First-principles data

At the PET-MAD-S 1.6 (machine-learned potential) level, trigonal In5Cu in P-3m1 shows a modulus of rigidity (Hill average) of 1.96 GPa, an isotropic Young's modulus in the Voigt–Reuss–Hill (VRH) scheme of 5.80 GPa, a single-crystal elastic constant C11 of 45.23 GPa, a single-crystal elastic constant C12 of 40.25 GPa, a single-crystal elastic constant C13 of 45.43 GPa and a single-crystal elastic constant C33 of 59.61 GPa. At the PET-OMAD-S+D3(BJ) (machine-learned potential) level, monoclinic TlMgScI2Br4 in C2 shows a modulus of rigidity (Hill average) of 6.57 GPa, an isotropic Young's modulus in the Voigt–Reuss–Hill (VRH) scheme of 17.90 GPa, a VRH Poisson's ratio of 0.363, an isotropic aggregate VP of 2.492 km/s, a speed of sound (shear waves, polycrystal) of 1.157 km/s and an elastic-constant Debye temperature TD of 122.4 K. According to PET-OMAD-S (machine-learned potential), Hg3Zn4S7 in I-4m2 has a modulus of rigidity (Hill average) of 24.65 GPa, an isotropic Young's modulus in the Voigt–Reuss–Hill (VRH) scheme of 66.02 GPa, a single-crystal elastic constant C11 of 106.9 GPa, a single-crystal elastic constant C12 of 37.72 GPa, a single-crystal elastic constant C13 of 59.35 GPa and a single-crystal elastic constant C33 of 89.85 GPa. According to PBEsol, trigonal HgZn2SeTe2 in P3m1 has a modulus of rigidity (Hill average) of 19.29 GPa, an isotropic Young's modulus in the Voigt–Reuss–Hill (VRH) scheme of 51.17 GPa, a single-crystal elastic constant C11 of 75.66 GPa, a single-crystal elastic constant C12 of 34.36 GPa, a single-crystal elastic constant C13 of 32.81 GPa and a single-crystal elastic constant C33 of 92.70 GPa. At the PBEsol level, CaSnTe2 in P4/mmm shows a modulus of rigidity (Hill average) of 24.04 GPa, an isotropic Young's modulus in the Voigt–Reuss–Hill (VRH) scheme of 60.97 GPa, a frequency of the highest optical mode at Γ in the computed cell of 172.2 cm^-1, a VRH Poisson's ratio of 0.268, an isotropic aggregate VP of 3.720 km/s and a speed of sound (shear waves, polycrystal) of 2.093 km/s. According to EAM (force field), trigonal Mo2W7 in P-3m1 has a modulus of rigidity (Hill average) of 150.2 GPa, an isotropic Young's modulus in the Voigt–Reuss–Hill (VRH) scheme of 385.4 GPa, a single-crystal elastic constant C11 of 494.9 GPa, a single-crystal elastic constant C12 of 195.8 GPa, a single-crystal elastic constant C13 of 197.3 GPa and a single-crystal elastic constant C33 of 496.4 GPa. At the LDA level, rock-salt NaBr in Fm-3m shows a modulus of rigidity (Hill average) of 14.24 GPa, an isotropic Young's modulus in the Voigt–Reuss–Hill (VRH) scheme of 36.22 GPa, a single-crystal elastic constant C11 of 57.37 GPa, a single-crystal elastic constant C12 of 11.05 GPa and a single-crystal elastic constant C44 of 10.17 GPa. In the lab, it shows a shear modulus of 11.4 GPa, a Young's modulus of 28 GPa (cubic, 293 K, polycrystalline average calculated from single-crystal elastic data), a C11 of 39.7 GPa (NaCl type, single crystal, 298 K), a C12 of 9.9 GPa and a C44 of 9.9 GPa (NaCl structure, single crystal, 298 K, adiabatic, ultrasonic). According to PET-OMAD-S+D3(BJ) (machine-learned potential), rhombohedral ScAs3S6 in R3m has a modulus of rigidity (Hill average) of 31.43 GPa, an isotropic Young's modulus in the Voigt–Reuss–Hill (VRH) scheme of 78.21 GPa, a single-crystal elastic constant C11 of 111.0 GPa, a single-crystal elastic constant C12 of 36.33 GPa, a single-crystal elastic constant C13 of 26.26 GPa and a single-crystal elastic constant C33 of 71.68 GPa. According to PBEsol, rhombohedral CsNCO in R3m has a modulus of rigidity (Hill average) of 3.20 GPa, an isotropic Young's modulus in the Voigt–Reuss–Hill (VRH) scheme of 8.93 GPa, a single-crystal elastic constant C11 of 17.63 GPa, a single-crystal elastic constant C12 of 9.43 GPa and a single-crystal elastic constant C13 of 12.60 GPa. According to MACE-MPA-0 (machine-learned potential), orthorhombic La2Pd3 in Immm has a modulus of rigidity (Hill average) of 9.24 GPa, an isotropic Young's modulus in the Voigt–Reuss–Hill (VRH) scheme of 26.41 GPa, a VRH Poisson's ratio of 0.428, an isotropic aggregate VP of 2.942 km/s, a speed of sound (shear waves, polycrystal) of 1.041 km/s and an elastic-constant Debye temperature TD of 123.4 K. At the PET-OMat-S+D3(BJ) (machine-learned potential) level, rhombohedral MgCdZn3S5 in R3m shows a modulus of rigidity (Hill average) of 24.45 GPa, an isotropic Young's modulus in the Voigt–Reuss–Hill (VRH) scheme of 65.53 GPa, a single-crystal elastic constant C11 of 107.2 GPa, a single-crystal elastic constant C12 of 48.84 GPa, a single-crystal elastic constant C13 of 44.39 GPa and a single-crystal elastic constant C33 of 125.0 GPa. At the rVV10 level, H6S2IBr in R3m shows a modulus of rigidity (Hill average) of 7.80 GPa, an isotropic Young's modulus in the Voigt–Reuss–Hill (VRH) scheme of 19.98 GPa, a single-crystal elastic constant C11 of 37.66 GPa, a single-crystal elastic constant C12 of 13.09 GPa, a single-crystal elastic constant C13 of 12.66 GPa and a single-crystal elastic constant C33 of 12.19 GPa. At the MACE-MPA-0 (machine-learned potential) level, Mg4LaAg in P4/mmm shows a modulus of rigidity (Hill average) of 18.48 GPa, an isotropic Young's modulus in the Voigt–Reuss–Hill (VRH) scheme of 48.01 GPa, a single-crystal elastic constant C11 of 49.76 GPa, a single-crystal elastic constant C12 of 30.15 GPa, a single-crystal elastic constant C13 of 36.58 GPa and a single-crystal elastic constant C33 of 55.03 GPa. According to MACE-MPA-0 (machine-learned potential), monoclinic Ga2BNP2 in Cm has a modulus of rigidity (Hill average) of 42.81 GPa, an isotropic Young's modulus in the Voigt–Reuss–Hill (VRH) scheme of 109.3 GPa, a VRH Poisson's ratio of 0.276, an estimated Vickers hardness (empirical correlation) of 6.464 GPa, an isotropic aggregate VP of 5.669 km/s and a speed of sound (shear waves, polycrystal) of 3.151 km/s. According to PBEsol, monoclinic Cu2InScO4 in P2/m has a modulus of rigidity (Hill average) of 38.80 GPa, an isotropic Young's modulus in the Voigt–Reuss–Hill (VRH) scheme of 106.5 GPa, a VRH Poisson's ratio of 0.373, an isotropic aggregate VP of 5.885 km/s and a speed of sound (shear waves, polycrystal) of 2.651 km/s. At the SevenNet-l3i5 (machine-learned potential) level, Pd5Pb7 in I4mm shows a modulus of rigidity (Hill average) of 13.21 GPa, an isotropic Young's modulus in the Voigt–Reuss–Hill (VRH) scheme of 37.39 GPa, a single-crystal elastic constant C11 of 97.05 GPa, a single-crystal elastic constant C12 of 72.35 GPa, a single-crystal elastic constant C13 of 59.75 GPa and a single-crystal elastic constant C33 of 89.96 GPa. According to SG4, tetragonal CsCuC2 in P4/mmm has a modulus of rigidity (Hill average) of 12.86 GPa, an isotropic Young's modulus in the Voigt–Reuss–Hill (VRH) scheme of 33.55 GPa, a single-crystal elastic constant C11 of 24.13 GPa, a single-crystal elastic constant C12 of 13.47 GPa and a single-crystal elastic constant C13 of 0.31 GPa. At the PET-OMAD-S (machine-learned potential) level, trigonal Ti2NbAl3 in P-3m1 shows a modulus of rigidity (Hill average) of 56.44 GPa, an isotropic Young's modulus in the Voigt–Reuss–Hill (VRH) scheme of 145.5 GPa, a single-crystal elastic constant C11 of 197.7 GPa, a single-crystal elastic constant C12 of 109.5 GPa, a single-crystal elastic constant C13 of 30.19 GPa and a single-crystal elastic constant C33 of 299.2 GPa. According to PET-OMat-S (machine-learned potential), Ca2LaS3 in P-3m1 has a modulus of rigidity (Hill average) of 39.53 GPa, an isotropic Young's modulus in the Voigt–Reuss–Hill (VRH) scheme of 97.80 GPa, a single-crystal elastic constant C11 of 111.5 GPa, a single-crystal elastic constant C12 of 32.34 GPa, a single-crystal elastic constant C13 of 42.10 GPa and a single-crystal elastic constant C33 of 101.8 GPa. At the Stillinger-Weber (force field) level, rhombohedral Cd2Zn3S3Te2 in R3m shows a modulus of rigidity (Hill average) of 33.12 GPa, an isotropic Young's modulus in the Voigt–Reuss–Hill (VRH) scheme of 87.37 GPa, a single-crystal elastic constant C11 of 139.9 GPa, a single-crystal elastic constant C12 of 65.93 GPa, a single-crystal elastic constant C13 of 50.36 GPa and a single-crystal elastic constant C33 of 117.0 GPa. At the PET-OMAD-S (machine-learned potential) level, Ba2ZnTeO6 in Fm-3m shows a modulus of rigidity (Hill average) of 62.94 GPa, an isotropic Young's modulus in the Voigt–Reuss–Hill (VRH) scheme of 161.9 GPa, a single-crystal elastic constant C11 of 182.4 GPa, a single-crystal elastic constant C12 of 98.21 GPa, a single-crystal elastic constant C44 of 82.45 GPa and a VRH Poisson's ratio of 0.286. According to Stillinger-Weber (force field), rhombohedral Cd3HgS3Te in R3m has a modulus of rigidity (Hill average) of 30.13 GPa, an isotropic Young's modulus in the Voigt–Reuss–Hill (VRH) scheme of 76.84 GPa, a single-crystal elastic constant C11 of 100.7 GPa, a single-crystal elastic constant C12 of 38.37 GPa, a single-crystal elastic constant C13 of 33.14 GPa and a single-crystal elastic constant C33 of 101.6 GPa. According to PBEsol, trigonal CsK2F3 in P-3m1 has a modulus of rigidity (Hill average) of 15.33 GPa, an isotropic Young's modulus in the Voigt–Reuss–Hill (VRH) scheme of 39.32 GPa, a single-crystal elastic constant C11 of 49.12 GPa, a single-crystal elastic constant C12 of 18.71 GPa and a single-crystal elastic constant C13 of 22.49 GPa. According to SevenNet-l3i5 (machine-learned potential), orthorhombic MgSi2O5 in Cmcm has a modulus of rigidity (Hill average) of 81.57 GPa, an isotropic Young's modulus in the Voigt–Reuss–Hill (VRH) scheme of 208.9 GPa, a VRH Poisson's ratio of 0.280, an isotropic aggregate VP of 8.859 km/s, a speed of sound (shear waves, polycrystal) of 4.895 km/s and an elastic-constant Debye temperature TD of 759.2 K.